DFT results

HfZrAuAg (P4mm) was studied in DFT (PBEsol), where its elastic modulus C13 equals 112.7 GPa, its elastic modulus C33 equals 191.4 GPa, its elastic modulus C44 equals 85.26 GPa, its direction-averaged Drude plasma frequency equals 4.372 eV, its ħω_p,ab equals 4.491 eV and its Drude ħω_p (c-axis component) equals 4.124 eV.